compound	symmetry	case	theory	result
H1 I3 Li1	P1̄	-	r2SCAN+rVV10	valence band DOS mass 4.2 m_0; Nv at 300 K 2.1e+20 per cm³; energy separation between the two highest valence bands 0.01 eV
Ca9 In4	I4/m	-	r2SCAN meta-GGA	Fermi-level DOS projected onto Ca 3d orbitals (per eV per Ca atom) 0.54; Fermi-level DOS projected onto In 5s orbitals (per eV per In atom) 0.017; Fermi-level DOS projected onto In 5p orbitals (per eV per In atom) 1.17
Hg2 Ir1 Na2 O6	C2/m	Mössbauer hyperfine parameters of 193Ir	r2SCAN meta-GGA	Ir isomer shift relative to Ir metal 0.70 mm/s
Hf1 Mo1 O6 V2	R3	-	r2SCAN+U	elastic stiffness constant C15 18.6 GPa
Cu1 Zr3	P4/mmm	-	r2SCAN meta-GGA	R(450 nm) 55 %; R(550 nm) 59 %; R(633 nm) 64 %; R(650 nm) 65 %
Cl6 Cs1 In3 K2	C2/m	-	r2SCAN+rVV10 shifted to the HSE06 gap	index of refraction at 589 nm along a principal axis tilted 34° from a 1.93; refractive index at 589 nm at 30° to the c axis 1.94; real part of the refractive index for E ∥ b at 589 nm 1.95
Ag1 Pt3 Y4	Pm	-	r2SCAN meta-GGA	ρλ along the worst axis 28.5 ×10⁻¹⁶ Ω m²
Ba2Rh4Sn3Bi	P-4m2	-	r2SCAN meta-GGA	tin 5p occupation number per atom 2.8; DOS-weighted average of E − EF over occupied Sn 5p states -2.84 eV; bismuth 6s occupation number per atom 1.7; DOS-weighted average of E − EF over occupied Bi 6s states -11.24 eV; bismuth 6p occupation number per atom 3.4; DOS-weighted average of E − EF over occupied Bi 6p states -3.23 eV